DFT results

| Crystal | Symmetry | Theory | Remark | net magnetic moment μ [μ_B/atom] |
|---|---|---|---|---|
| tetragonal Mg2RhAgSb2 | P-42m | r2SCAN+rVV10 | - | 0.00 |
| triclinic AlSiS3 | P-1 | optB86b-vdW | - | 0.00 |
| NaGe2 | C2/m | r²SCAN | - | 0.00 |
| orthorhombic Sr4Sb2O | Pnma | r²SCAN | - | 0.00 |
| orthorhombic Ba7NiBi2 | Cmc21 | r2SCAN+rVV10 | - | 0.00 |
| Mn23O42(AsO4)2 | R-3 | r2SCAN+U+rVV10 | - | 0.95 |
| orthorhombic CsBO2 | Pnma | r2SCAN+rVV10 | - | 0.00 |
| triclinic As6S5 | P1 | r2SCAN+rVV10 | - | 0.00 |
| orthorhombic ScCoGe | Pnma | HSE | the magnetic order is undecided | 0.00 |
| cubic Dy2O3 | Ia-3 | r²SCAN | 4f moments left out | 0.00 |
| trigonal GaGeS2 | P-3m1 | r2SCAN+D4 | - | 0.00 |
| hexagonal Hf2PbN | P63/mmc | r²SCAN | - | 0.00 |
| tetragonal LaMo6O12 | I4/m | HSE | - | 0.00 |
| monoclinic SnGe3(SeO3)8 | P21/c | r2SCAN+rVV10 | - | 0.00 |
| monoclinic ordered YGe0.125Si0.875 | C2 | r²SCAN | - | 0.00 |
| monoclinic AgCuReCl6 | P21 | r2SCAN+rVV10 | - | 0.00 |
| BiAlSn6O16 | P2 | r²SCAN | - | 0.00 |
| CsPt3In4 | P4/mmm | r²SCAN | - | 0.00 |
| triclinic MnFe2GaO6 | P-1 | r2SCAN+U | - | 0.00 |
| rhombohedral RbY21Ni14Si14Cl14 | R-3 | r2SCAN+rVV10 | - | 0.00 |
| Sr16UTa6TcO24N8 | P1 | r²SCAN | - | 0.00 |
| tetragonal Ti4V5 | I4/mmm | GGA-PBEsol | - | 0.00 |
| monoclinic Sr7Co16PdO32 | Pm | r2SCAN+U | - | 0.00 |
| orthorhombic ordered Ga0.5Al0.5P | Pmc21 | r²SCAN | - | 0.00 |